alpha-V2O5 (Pmmn), Cu substituting for V, 1 in 8 | DFT (r2SCAN) | lattice constant a: 3.545 Å | lattice constant b: 11.45 Å | lattice constant c: 4.417 Å | mean distance from the doped site to its 5 nearest neighbours: 1.860 Å | change in volume per atom: 0.563 %
gamma′-Co3Ta | DFT (r2SCAN) | lattice constant a: 3.602 Å | density: 12.71 g/cm³ | mean distance to the nearest neighbour: 2.547 Å | mean distance from Ta to its 12 nearest neighbours: 2.547 Å; vs experiment: a = 3.647 Å (α, fcc), density = 12.25 g/cm³ (α, Cu3Au type, X-ray density, metastable phase, X-ray diffraction)
CMo2N2Ta (P-6m2) | DFT (r2SCAN) | lattice constant a: 2.910 Å | lattice constant c: 8.498 Å | density: 11.00 g/cm³ | mean distance to the nearest neighbour: 2.193 Å | shortest distance between two atoms: 2.183 Å
AlPdPt (Pnma) | DFT (r2SCAN) | lattice constant a: 5.408 Å | lattice constant b: 4.071 Å | lattice constant c: 7.877 Å
CaMg4Ir (Pmma) | DFT (r2SCAN) | lattice constant a: 8.683 Å | lattice constant b: 4.247 Å | lattice constant c: 7.507 Å
In2Ir (I4/mcm) | DFT (r2SCAN) | lattice constant a: 6.441 Å | lattice constant c: 5.806 Å | density: 11.63 g/cm³ | mean distance to the nearest neighbour: 2.782 Å | shortest distance between two atoms: 2.782 Å
C2F3Sc4, nitrogen dopant on a carbon site (N(C)) in a sheet, 1 in 8 | DFT (r2SCAN) | lattice constant a: 3.281 Å | height between the outermost atoms: 10.27 Å | mean distance from the doped site to its 6 nearest neighbours: 2.241 Å | change in area per atom: -0.187 %
Nb2CSTe (P3m1), Bi substituting for Te, 1 in 7 | r²SCAN+D3(BJ) | lattice constant a: 3.332 Å | lattice constant c: 9.149 Å | mean distance from the doped site to its 3 nearest neighbours: 3.067 Å | change in volume per atom: 0.576 %
GeN4Si2 (P2_1/m) | DFT (r2SCAN) | lattice constant a: 7.726 Å | lattice constant b: 2.960 Å | lattice constant c: 7.762 Å | β of the conventional cell: 119.7 °
Mg3In2SnO8 (Cm) | DFT (r2SCAN) | lattice constant a: 17.32 Å | lattice constant b: 3.407 Å | lattice constant c: 5.888 Å
corundum-type In2O3 (R-3c), bismuth dopant on an indium site (Bi(In)), 1 in 16 | DFT (r2SCAN) | lattice constant a: 5.546 Å | lattice constant c: 14.60 Å | mean distance from the doped site to its 6 nearest neighbours: 2.334 Å | change in volume per atom: 1.659 %
As4In7P3 (R3), selenium dopant on a phosphorus site (Se(P)), 1 in 6 | DFT (r2SCAN) | lattice constant a: 11.31 Å | lattice constant c: 10.56 Å | mean distance from the doped site to its 4 nearest neighbours: 2.749 Å | change in volume per atom: 2.264 %